First-principles data

Li₂Co₃O₆ in Cc by r²SCAN+U → mean Bader charge (Li) 0.91 e, mean Bader charge (Co) 1.54 e, mean Bader charge (O) -1.07 e
Ba₃Rh₄Si₁₆ in I4/mmm by r²SCAN → interband ε2 (3 eV) 14, interband ε2 (5 eV) 8.9
Ca₂AuSn₂ in C2/m by r²SCAN → volume 26.5 Å³ per atom
BaPt in Cmcm by r²SCAN → field gradient Vzz (Ba) -4.70 ×10²¹ V/m², field gradient's asymmetry (Ba) 0.27, quadrupole coupling size (Ba) 26.8 MHz, highest NQR line (Ba) 13.6 MHz
Cs₂CuBr₇ in I4/mmm by r²SCAN+rVV10 → shear modulus 7.9 GPa, Young's modulus 20.4 GPa, Poisson ratio 0.30, density 4.37 g/cm³, hydrostatic bulk modulus 16.7 GPa, universal anisotropy index 2.8
LaCuAsP in I4/mmm by r²SCAN → electrons per atom (filled shells, La 5d) 2.1, electrons per atom (filled shells, La 4f) 0.2, band centre from the Fermi level (filled shells, La 4f) -1.76 eV, electrons per atom (filled shells, Cu 3d) 9.7, band centre from the Fermi level (filled shells, Cu 3d) -3.13 eV, electrons per atom (filled shells, As 4s) 1.6
Na₃Li₄Sn₂ in P3̄m1 by r²SCAN → mean Bader charge (Na) 0.74 e, mean Bader charge (Li) 0.85 e, mean Bader charge (Sn) -2.81 e
AgZn3Ga12 in C2/m by r²SCAN → states at the Fermi level 0.33 per eV per atom
AgBiOTe in P4/nmm by r²SCAN → electrons per atom (filled shells, Ag 4d) 9.9, band centre from the valence band top (filled shells, Ag 4d) -4.49 eV, electrons per atom (filled shells, Bi 6s) 1.9, band centre from the valence band top (filled shells, Bi 6s) -10.53 eV, electrons per atom (filled shells, Bi 6p) 1.6, band centre from the valence band top (filled shells, Bi 6p) -4.82 eV
Ti₆IrN₄ in Cmcm by r²SCAN → formation energy -1.64 eV per atom
Cu₂Ga in P6̄2m by r²SCAN (remark: metallic, and in good metals electrons carry most of the heat) → bulk over shear modulus 2.76, longitudinal sound speed 4.86 km/s, transverse sound speed 2.40 km/s, mean sound speed 2.70 km/s, Debye temperature 345 K, minimum lattice thermal conductivity 1.0 W/(m K)
chalcopyrite AgAlSe2 in I-42d by r²SCAN → bulk over shear modulus 3.35, longitudinal sound speed 4.09 km/s, transverse sound speed 1.89 km/s, mean sound speed 2.13 km/s, Debye temperature 218 K, minimum lattice thermal conductivity 0.52 W/(m K)